Simulation summary

| crystal | space group | case | method | shortest interatomic distance d(Ga–P) at the highest stress for pairs that were neighbours before straining [angstrom] | length of the longest original Ga–P bond at the stress maximum [angstrom] |
|---|---|---|---|---|---|
| gallium phosphide | F4̄3m | pure shear stress on the (111) plane in the [1̄1̄2] direction | r²SCAN | 2.29 | 2.53 |